First-principles data

When B incorporated on the Si sublattice (B_Si) in 4H-SiC in P6₃mc, No. 186 (4H polytype, charge 0, spin 1/2, on the hexagonal site of Si, about Cs symmetry, nucleus: C with 1 B at 1.66 Å and 3 Si at 1.90 to 1.92 Å, 3.14 Å from the atom with the most spin) is calculated with r2SCAN on HSE06 geometries (remark: in a test radical the isotropic part was over 25% off the all-electron value), the ¹³C isotropic hyperfine parameter a_iso is 10.4 MHz and the b(¹³C) (where A∥ = a + 2b) is 4.03 MHz.